At the r²SCAN level, monoclinic Co2Ni4B in P2/c (remark: the magnetic order is undecided) shows a net spin moment of 0.72 μB/atom.